Simulation summary

Formula & Space group & Case & Theory & Remark & Result \\
\hline
h-BN & P63/mmc, hexagonal & (Be_B–Be_B) defect complex, at the measured lattice, charge +1, spin 3/2, about C1 symmetry, nucleus: N with 2 B at 1.46 Å and 1 Be at 1.67 Å, 2.55 Å from the atom with the most spin & r2SCAN on HSE06 geometries & in a test radical the isotropic part was over 25% off the all-electron value & ¹⁴N Fermi contact hyperfine constant 13.9 MHz; dipolar hyperfine coupling T of ¹⁴N (A∥ = A_iso + 2T) 8.67 MHz \\
wurtzite AlN & - & (Y_Al–Y_Al) defect complex, charge -1, spin 1/2, about Cs symmetry, nucleus: N with 3 Al at 1.82 to 1.86 Å and 1 Y at 2.17 Å, 2.17 Å from the atom with the most spin, mean of 2 alike & DD-PBE0 on HSE06 geometries & - & ¹⁴N Fermi contact hyperfine constant 13.4 MHz; dipolar hyperfine coupling T of ¹⁴N (A∥ = A_iso + 2T) 1.00 MHz; C_Q(¹⁴N) -1.32 MHz; Voronoi spin population of the atom 0.035 electrons \\
wurtzite GaN & P63mc & B on Ga's site next to Cd on Ga's site, charge 0, spin 1/2, about C1 symmetry, nucleus: N with 1 B at 1.61 Å, 2 Ga at 2.03 to 2.04 Å and 1 Cd at 2.35 Å, with the most spin & DD-PBE0 on HSE06 geometries & - & ¹⁴N Fermi contact hyperfine constant 23.7 MHz; dipolar hyperfine coupling T of ¹⁴N (A∥ = A_iso + 2T) 29.4 MHz; C_Q(¹⁴N) 3.59 MHz; Voronoi spin population of the atom 0.609 electrons \\
beta-Si3N4 & P63/m, hexagonal & Ag_Si defect, charge -1, spin 1, about Cs symmetry, nucleus: N with 2 Si at 1.67 to 1.68 Å and 1 Ag at 2.08 Å, 2.08 Å from the atom with the most spin & PBEsol on HSE06 geometries & - & ¹⁴N Fermi contact hyperfine constant 16.7 MHz; dipolar hyperfine coupling T of ¹⁴N (A∥ = A_iso + 2T) 8.22 MHz; Voronoi spin population of the atom 0.329 electrons \\